We ran vdW-DF-C09 on ordered K3Zn0.5Cd0.5H5 (I-42m) (+2% (001) biaxial strain, out-of-plane dimension fixed) and found that its calculated smallest direct gap is 3.624 eV.